Calculated properties

formula & space group & theory & unit-cell parameter a [Å] & length of lattice vector c [Å] & crystallographic density D$_x$ [g/cm³] & average nearest-neighbour interatomic distance [Å] & minimum first-shell distance around Co [Å] & maximum first-shell Co–neighbour separation r$_{max}$ [Å] \\
\hline
Fe$_4$Co$_3$ & No. 139 & DFT (PBEsol) & 2.798 & 19.64 & 8.645 & 2.423 & 2.421 & 2.425 \\